| Compound | Symmetry | System | Theory | Remark | Result |
|---|---|---|---|---|---|
| amorphous mixed oxide of indium, gallium and zinc in the atomic proportions 1:1:2 | - | Ga atom (bonded to 4 O; to 5 O without the defect; 2.49 Å from the defect) at an O vacancy holding two H (charge 0; as two H on metals; the missing O was bonded to 1 In, 1 Ga and 2 Zn; nearest metals In at 2.1 Å, Zn at 2.1 Å, Zn at 2.1 Å, Ga at 2.5 Å and Zn at 3.4 Å) | LAK on r²SCAN geometries | such values missed their lab check; a learned potential made the glass | NQCC C_Q for Ga-71 -18.7 MHz |
| β-phase Si₃N₄ (0001) surface with areal densities of 6.0 NH₂/nm² and 6.0 NH/nm² | - | band of the Si-N stretch of NH2 bonded to Si (3 modes per cell) at the reacting site before the step N-H* + RuCp2 → N-Ru(C5H5)* + CpH, in-plane cell area of 1.5 nm² | PBEsol | such values missed their lab check in r2SCAN+rVV10 | ω_harm (intensity-weighted mean) 827 cm-1 |
| diamond (Fd-3m) with 3.12% of the C atoms replaced by Si (5.5×10²¹ cm⁻³) | - | periodic neutral impurities, r2SCAN lattice of the undoped host, spin-orbit coupling neglected | TASK on r²SCAN geometries | not checked against measurements | relative conduction band velocity at EF assuming one electron per dopant (doped over undoped, with the dopant-array band-folding correction) 0.98; Bloch spectral weight of the unfolded CB where EF would lie if each dopant donated one electron 90 %; Si-projected weight of the conduction band at the EF expected for one electron per dopant 7.8 %; host CB weight on the substitution site before doping (at EF for one electron per dopant) 3.1 % |
| In vacancy near the Al₂O₃/As-terminated In₀.₅Ga₀.₅As(001) interface | - | distance 8.4 Å into In₀.₅Ga₀.₅As from interface 2, As-terminated (001) lower face of In₀.₅Ga₀.₅As meeting Al₂O₃, site coordinated by 4 As | r2SCAN | one site in one model; a broken-symmetry spin state; the same calculation in HSE06 missed its lab check | U_eff (q = -2) 0.25 eV |
| ScF3(100) at its sixfold site | - | ligand transfer F* + AlCl(CH3)2 → CH3* + AlFCl(CH3), which hands CH3 to a top Sc atom (originally bonded to 6 F), 1.62 nm² cell | transition-state theory on r²SCAN+rVV10 | this method missed its lab check on barriers; a higher saddle may lie on the way; the products lie above the transition state | log k (k in s⁻¹) for barrier crossing from the initial state at 150 °C 4.9; log k (k in s⁻¹) for barrier crossing from the initial state at 250 °C 6.4; log k (k in s⁻¹) for barrier crossing from the initial state at 350 °C 7.4 |
| the transition state of the gas-phase silylation Ta((CH3)3CN)(N(CH3)2)3 + SiH2Cl2 → Ta((CH3)3CN)(N(CH3)2)2(SiHCl2) + HN(CH3)2 | - | singlet path | ωB97X-D3(BJ) | - | Ta···N separation in the bond undergoing cleavage 2.13 Å; Mayer bond order of the scissile tantalum–nitrogen bond 0.66; H···Si separation in the bond undergoing cleavage 1.91 Å; Mayer bond order of the scissile hydrogen–silicon bond 0.70; length of the developing tantalum–silicon bond 3.99 Å; Mayer's bond order for the nascent tantalum-silicon bond 0.03 |
| gaseous Sn(OH)(iPr-amd) | - | name: (N,N'-diisopropylacetamidinato)(hydroxo)tin | ωB97X-D3(BJ) | - | Hirshfeld charge on Sn 0.35 e; charge on the hydroxy group from Hirshfeld population analysis -0.30 e; Hirshfeld charge on the iPr-amd (N,N'-diisopropylacetamidinato) ligand -0.05 e |
| boundary diffusion of Li in fcc Rh along the Σ11 (113)[11̄0] symmetric tilt boundary | - | - | RPBE | the same calculation in r2SCAN missed its lab check | activation energy Q for diffusion parallel to [11̄0], incl. any defect formation 2.19 eV; activation energy Q for diffusion parallel to [332̄], incl. any defect formation 2.87 eV; minimum activation energy over directions, referenced to bulk diffusion -1.04 eV; Qgb,min − Q_bulk + E_seg -1.17 eV |
| aqueous Zr-O scission with H₃PO₄ as the etching species (Zr(OH)₂F-OZr(OH)₃ cluster for ZrO₂) | - | 3 additional explicit water molecules, 1 M etchant, pathway in which the metal first binds the incoming group | PBE0-D3(BJ)/SMD//B3LYP-D4 | this method missed its lab check; the metal has fewer neighbors than in many solids, so may react far more easily than its film; the metal may hold too few waters; ωB97M-V's barriers on metals are below measured ones; forms with a further bridge, which can be much lower, were left out | overall free-energy barrier ΔG‡ (25 °C, largest climb from the reactants or any earlier minimum, even an off-pathway one) 44.6 kJ mol⁻¹; log10(k_Eyring/s⁻¹) per bond at 25 °C with 1 mol/L etchant 5.0 |
| sinoite (disilicon dinitride oxide) | - | vanadium on the Si site, charge 0, spin 1/2, about C1 symmetry, nucleus: O with 1 Si at 1.62 Å and 1 V at 1.75 Å, 1.75 Å from the atom with the most spin | HSE06 | - | spin-up minus spin-down p occupation in the atom's PAW sphere -0.006 electrons |
| wurtzite gallium nitride | P6₃mc | Ga vacancy adjacent to Be on the Ga site, charge -2, spin 1, about C1 symmetry, nucleus: N with 1 Be at 1.76 Å and 2 Ga at 1.92 to 1.93 Å, with the most spin | r²SCAN on HSE06 geometries | - | quadrupolar coupling constant CQ for nitrogen-14 4.19 MHz; spin density integrated over the atom's Voronoi cell 0.842 electrons |
| reaction 1/2 [ScCl3]2(g) + 4 SiH4(g) → ScSi(s) + 3 SiH3Cl(g) + 7/2 H2(g) | - | - | rev-vdW-DF2 | this method missed its lab check, putting depositions too far uphill | reaction energy (electronic) 1.11 eV; ΔG at 200 °C with each gas at 1 bar 0.02 eV; ΔG at 300 °C with each gas at 1 bar -0.18 eV; ΔG at 400 °C with each gas at 1 bar -0.40 eV |
| (101) surface of α-cristobalite SiO₂ bearing 2.4 trimethylsiloxy and 2.4 OH groups per square nanometer | - | Cl atom (in a molecule with no bond to the surface; bonded to 3 F) of intact adsorbed ClF3, adsorbate coverage of 0.61 per nm² | r²SCAN+rVV10 | one of several forms of this termination; at best metastable, as a reacted form is lower | smallest bond length d(Cl–F) 1.63 Å; longest Cl–F bond length 1.78 Å; perpendicular height above the outermost heavy atom of the adsorbate-free substrate -1.3 Å |
| Si₀.₅Ge₀.₅(100) surface with OH on the Si atom and H on the Ge atom of every dimer, on alternating sides of the dimer row | - | etch step (*Ge)2(*GeH)Si(OH) + HF(g) + HF(g) → (*Ge)2SiF(OH) + *GeH2 + HF(g) (HF breaking the Si-Ge dimer bond, with a second HF as the proton's relay), reacting Si: initial d(Si-O) = 1.66 Å, d(Si-Ge) = 2.39, 2.39, 2.46 Å, 2.46 Å bond broken, 1.22 nm² supercell | rev-vdW-DF2//r²SCAN+rVV10 | r2SCAN+rVV10 missed its lab check on barriers; a higher saddle may lie on the way; one random arrangement of the alloy | ΔE‡ relative to the adsorbed reactants 1.46 eV; relative TS energy (separated reactants = 0) 0.12 eV; reverse barrier height measured from the adsorbed product state 1.79 eV |
| F-43m GaSb with [Be_Ga] = 1.1×10²¹ cm⁻³ (6.25% of Ga sites) | - | neutral dopants in a periodic supercell, lattice constants fixed at the undoped r2SCAN+rVV10 values, without SOC | LAK on r²SCAN geometries | the same calculation in HSE06 missed its lab check | computed doping-induced change in the separation of the host-like conduction and valence band edges 0.061 eV |
| monoclinic zirconia | - | N on the O site adjacent to Mg on the Zr site, charge +2, spin 1/2, on the O site with 3 Zr at a mean 2.09 Å, about C1 symmetry, nucleus: Zr with 7 O at 2.09 to 2.28 Å, 3.31 Å from the atom with the most spin | PBEsol on HSE06 geometries | the isotropic part lacks core polarization | ⁹¹Zr anisotropic hyperfine coupling constant b (A∥ = a + 2b) -3.22 MHz |
| reaction Ru(EtCp)2* → Ru(EtCp)* + (EtCp)* on Ru(0001) precovered with 3.8 CO per nm² | - | in-plane cell area 1.59 nm² | harmonic transition-state theory on optB88-vdW//rev-vdW-DF2 | the same calculation in rev-vdW-DF2 missed its lab check on clean surfaces' barriers; the saddle is mainly another motion than the bond's breaking; may be too fast, as any rise to the separated fragments isn't counted | log10 of the rate constant of the forward reaction in s⁻¹ at 200 °C -0.3; log10 of the rate constant of the forward reaction in s⁻¹ at 300 °C 2.0; log10 of the rate constant of the forward reaction in s⁻¹ at 400 °C 3.5 |
| an extra Ca atom in amorphous In2O3 | - | charge +2, Fermi level at mid-gap, mean over cells' lowest sites | DD-PBE0 on r²SCAN geometries | not checked against measurements; a learned potential made the glass | solution energy with a gas-phase Ca atom as reference -7.76 eV |
| Al(CH₃)₂ClF* → Al(CH₃)₂F* + Cl* over the clean Al-terminated D023-ZrAl₃(110) surface | - | - | rev-vdW-DF2 | this method puts whole depositions too far uphill | reaction energy with each species adsorbed separately -0.14 eV |
| amorphous In-Ga mixed oxide with a molar In-to-Ga ratio of 2:1 | - | In atom (bonded to 6 O; 3.16 Å from the defect) at an O vacancy holding one H (charge +1; as H on metal; the missing O was bonded to 2 In and 1 Ga; nearest metals Ga at 1.9 Å, In at 2.3 Å, In at 2.6 Å, In at 3.2 Å and In at 3.4 Å) | LAK on r²SCAN geometries | such values missed their lab check, which had only other elements; a learned potential made the glass | C_Q (e²qQ/h) of ¹¹⁵In 300 MHz |
| orthorhombic YCoGe₂ | Cmcm | (010) surface orientation, [001] transport direction, no grain boundaries, purely diffuse surface scattering | r²SCAN + a Boltzmann size-effect model | not checked against measurements; its bulk resistivity comes from a calculation that missed its lab check | thin-film resistivity at 295 K and 5 nm thickness 18.4 μΩ cm; thin-film resistivity at 295 K and 10 nm thickness 16.2 μΩ cm; thin-film resistivity at 295 K and 20 nm thickness 15.1 μΩ cm |
| amorphous In-Zn mixed oxide with a molar In-to-Zn ratio of 1:2 | - | Zn atom (bonded to 4 O; 3.89 Å from the defect) at interstitial H (charge -1; as H on metal; nearest metals Zn at 1.8 Å, In at 1.9 Å, In at 2.3 Å, Zn at 2.8 Å and Zn at 3.2 Å) | r2SCAN | such values missed their lab check; a learned potential made the glass; usually not the lowest form at this charge; includes a lasting rearrangement of the glass | zinc-67 quadrupolar coupling C_Q 27.9 MHz; asymmetry parameter of the nuclear quadrupole interaction 0.59 |
| aqueous reaction between the NH₂O⁻ anion and SiH₃-H that breaks the Si–H bond | - | 3 extra explicit H2O, [etchant] = 1 M, associative pathway | ωB97M-V/C-PCM//B3LYP-D4 | this method missed its lab check | G(reactant complex) − G(separated reactants) at 25 °C 27.4 kJ mol⁻¹; ΔG‡(TS1) vs. separated reactants (Si–O formation + H transfer, 25 °C) 36.1 kJ mol⁻¹; Gibbs free energy of the intermediate (adduct) relative to the separated reactants at 25 °C 2.1 kJ mol⁻¹; free energy of the Si–H cleavage/H-transfer transition state TS2 at 25 °C relative to the reactants at infinite separation 62.4 kJ mol⁻¹; Gibbs free energy of the product complex relative to the separated reactants at 25 °C -72.5 kJ mol⁻¹ |
| amorphous Ga-Zn mixed oxide with a molar Ga-to-Zn ratio of 1:1 | - | Zn atom (neighbours O at 1.91, 1.95 and 2.04 Å; H at 1.60 Å; nearest metal Zn at 2.69 Å; 1.6 Å from the defect) at interstitial H (charge -1; as H on metal; nearest metals Zn at 1.6 Å, Zn at 1.7 Å, Ga at 2.8 Å, Ga at 3.3 Å and Zn at 3.4 Å) | LAK on r²SCAN geometries | such values missed their lab check; a learned potential made the glass; usually not the lowest form at this charge; includes a lasting rearrangement of the glass | zinc-67 quadrupolar coupling C_Q 26.3 MHz; asymmetry parameter of the nuclear quadrupole interaction 0.08 |
| MgZnO2 (Pmc21) with Ga on 6.25% of the Mg sites (1.3×10²¹ cm⁻³) | - | ordered alloy, periodic array of neutral dopants, at the undoped r2SCAN lattice, no spin-orbit coupling | r2SCAN | not checked against measurements | ratio of free-electron concentration to dopant concentration 1 |
| hexagonal vanadium disilicide (VSi₂) | P6₂22 | freestanding 2.32-nm-thick (0001)-oriented thin film, 11-layer slab | r2SCAN | magnetic here, unlike the bulk, perhaps spuriously | density of states at the Fermi level 0.419 states/(eV atom) |
| cubic platinum dialuminide (PtAl₂) | Fm3̄m | random distribution of Al on the Pt sublattice, 17% of Pt sites, equivalent to 5.8 per 100 total lattice sites, no thermal vibrations, isotropic average | LDA + Kubo-Greenwood on PBEsol geometries | spin-orbit coupling, which is left out, would probably raise it | residual electrical resistivity 16.0 μΩ cm; concentration-normalised residual resistivity of the defects 2.8 μΩ cm per % of sites |
| monoclinic hafnium oxide | - | Cu at an interstitial site adjacent to La on the Hf site, most stable geometry for each charge state | HSE06 | the supercell may bias an open shell's anisotropy; not checked against measurements | change in charged-state formation energy at EF = VBM, q = +1, hydrostatic ΔV/V = -1.5% 386 meV; change in charged-state formation energy at EF = VBM, q = +1, hydrostatic ΔV/V = +1.5% -405 meV; ΔE_form (-2% biaxial strain, (001) plane, q = +1, EF at VBM) 730 meV; ΔE_form (+2% biaxial strain, (001) plane, q = +1, EF at VBM) -744 meV; ΔEf (q = +1, EF = E_VBM) at -1% strain under uniaxial stress along [100] 150 meV; ΔEf (q = +1, EF = E_VBM) at +1% strain under uniaxial stress along [100] -158 meV |
| bixbyite indium oxide | - | Sn on the In site adjacent to C on the O site, charge 0, spin 1/2, on the In site with 6 O at a mean 2.18 Å, about C1 symmetry, nucleus: In with 1 C at 2.15 Å and 5 O at 2.19 to 2.29 Å, 2.15 Å from the atom with the most spin | HSE06 | the isotropic part lacks core polarization | smallest-magnitude principal value of the ¹¹⁵In hyperfine tensor -141 MHz; A(¹¹⁵In) principal value (second largest in magnitude) -159 MHz; largest-magnitude principal value of the ¹¹⁵In hyperfine tensor -162 MHz |
| hydroxyl-terminated α-Al₂O₃(0001) at a bridging OH coverage of 15.3 nm⁻² | - | C atom (in C2H6AlO; bonded to 3 H and O) of the adsorbed product of the step O-AlMe2* + H2O2 → O-AlMe(OMe)* + H2O (earlier: AlMe3 monomer binds at O-H and loses Me as CH4), adsorbate coverage of 0.73 per nm² | HSE06 ΔSCF on r²SCAN+rVV10 geometries | its lab check passed, but had no case like this; the product may have lower forms | EB(C 1s) (adsorbate-free surface E_vac = 0, calibrated to one experimental line) 290.49 eV |
| near-interface O vacancy in a-Al₂O₃/β-Ga₂O₃(2̄01) | - | 0.7 Å into the amorphous Al2O3 from interface 2, total charge +2, reaction: H in the O vacancy + H on a nearby anion → the vacancy + H2 | r2SCAN | one path at one site in one model; the reactants have a lower arrangement; only H's modes are counted, with one too many at the saddle; not checked against measurements | ZPE correction to the forward barrier (H) -0.113 eV; ZPE correction to the forward barrier (D) -0.080 eV; change in reverse barrier height due to zero-point energy, H case -0.056 eV; ΔE_ZPE,rev (D) -0.040 eV; zero-point energy of the products minus that of the reactants, with hydrogen -0.056 eV; reaction-energy shift from zero-point motion for ²H -0.040 eV |
| short-circuited TiN(111)/wz-Al₀.₆₇Sc₀.₃₃N(0001)/TiN(111) heterostructure with each electrode terminated by its Ti plane | - | 8 cation planes thick, ordered alloy with zigzag chains of the rarer cation, rock-salt TiN strained to fit the film, abrupt single-domain model, polarized from bottom to top, with one added H atom in the layer of cation plane 2 from the bottom, one per 55 Å², neutral cell, planes counted from the interface that the polarization points away from | r²SCAN+rVV10 | not checked against measurements; the electrode is strained by up to 5.6% | shift of the local bands in cation layer 1 caused by the defect, measured from the Fermi energy -0.13 eV; shift of the local bands in cation layer 2 caused by the defect, measured from the Fermi energy -0.52 eV; shift of the local bands in cation layer 3 caused by the defect, measured from the Fermi energy -0.34 eV; shift of the local bands in cation layer 4 caused by the defect, measured from the Fermi energy -0.28 eV; shift of the local bands in cation layer 5 caused by the defect, measured from the Fermi energy -0.22 eV; shift of the local bands in cation layer 6 caused by the defect, measured from the Fermi energy -0.15 eV |